DFT results

At the SCAN+rVV10 level, a neutral missing As atom (V(As)) (site 6 of 7) in monoclinic Al4Ga3As7 (space group Cm, No. 8) (relative to the pure elements, supercell of 28 atoms) (remark: doubtful: it includes the strain energy of another functional's geometry) shows an E_form of 4.1 eV.
At the r2SCAN level, a neutral missing Al atom (V(Al)) in tetragonal AlLa2Si2 (space group P4/mbm, No. 127) (relative to the pure elements, supercell of 30 atoms) shows an E_form of 1.2 eV.
According to r2SCAN, a neutral interstitial H atom (H(i)) in orthorhombic In3RhMg2 (space group Pmma, No. 51) (relative to the pure elements, supercell of 24 atoms) has an E_form of 1.2 eV.
According to r2SCAN+SOC, a neutral interstitial B atom (B(i)) in tetragonal Cu8Sb (space group I4/mmm, No. 139) (27-atom simulation cell, Cu-rich chemical potentials) (remark: doubtful: it includes the strain energy of another functional's geometry) has an E_form of 1.6 eV.